{"formula": "KTaO3", "sg": "Pm-3m", "case": "ε_biax = -2% in the (001) plane", "xc": "PBE", "density [g/cm³]": 7.035, "mean distance to the nearest neighbour [Å]": 2.149, "shortest distance from Ta to its first shell of neighbours [Å]": 1.974, "longest distance from Ta to its first shell of neighbours [Å]": 2.030, "strain normal to the (001) plane [%]": 0.762, "experimental value": "unstrained KTaO3 (cubic perovskite, Pm-3m): density = 7.012 g/cm³"}